Simulation summary

crystal  symmetry  case  theory  remark  change in rigid work of separation per Hf atom relative to the pure crystal [eV]  σ_max of the rigid traction–separation curve (estimated at the r²SCAN peak position) [GPa]  relative change in cohesive strength vs. the pure crystal (estimated at the r2SCAN peak-stress separation) [%]
Cu  Fm-3m  cleavage through a sheet of Hf on Cu sites in the (111) plane, 4.52 Hf per nm² or 1 per 4 primitive cells of the plane, neutral cell, cut between atomic planes 2.06 Å apart  PBEsol on rescaled r²SCAN geometries  not checked against measurements  -0.26  22.1  -6.6